Simulation summary

r²SCAN predicts that La3ScAl8 [R3m] has an elastic constant C11 of 134 GPa, an elastic constant C12 of 42.5 GPa, an elastic constant C13 of 45.5 GPa, an elastic constant C33 of 130 GPa, an elastic constant C44 of 52.3 GPa and an elastic constant C14 of 7.2 GPa.
r²SCAN gives Fe₂ZrSiP [I4mm] an elastic constant C11 of 305 GPa, an elastic constant C12 of 76.8 GPa, an elastic constant C13 of 64.3 GPa, an elastic constant C33 of 268 GPa, an elastic constant C44 of 116 GPa and an elastic constant C66 of 139 GPa.
r²SCAN predicts that Ir₂YLa₂ [P4/mbm] has an elastic constant C11 of 94.8 GPa, an elastic constant C12 of 76.2 GPa, an elastic constant C13 of 63.8 GPa, an elastic constant C33 of 118 GPa, an elastic constant C44 of 18.9 GPa and an elastic constant C66 of 28.5 GPa.
r2SCAN+rVV10 gives Zr₂NiTe₄ [Cm] an elastic constant C46 of 5.8 GPa.